When a substitutional gallium impurity at the zirconium site adjacent to a substitutional titanium impurity at the zirconium site (GaZr–TiZr) in monoclinic zirconium dioxide (charge 0, spin 1/2, about C1 symmetry, nucleus: Zr with 7 O at 2.05 to 2.23 Å, 2.15 Å from the atom with the most spin) is calculated with DD-PBE0 on HSE06 geometries (remark: hardly checked against measurements for such a metal; a lower, rearranged state exists; the isotropic part lacks core polarization), the ⁹¹Zr anisotropic hyperfine coupling constant b (A∥ = a + 2b) is 0.23 MHz.

When a substitutional strontium impurity at the hafnium site adjacent to a substitutional tantalum impurity at the hafnium site (SrHf–TaHf) in HfZrO₄ (HZO) in Pc, #7 (polar orthorhombic phase, Hf and Zr in alternate (001) planes, charge 0, spin 1/2, about C1 symmetry, nucleus: Zr with 7 O at 2.01 to 2.33 Å, 2.1 Å from the atom with the most spin) is calculated with DD-PBE0 on HSE06 geometries (remark: this charge is never the stable one; the isotropic part lacks core polarization), the ⁹¹Zr anisotropic hyperfine coupling constant b (A∥ = a + 2b) is 0.82 MHz.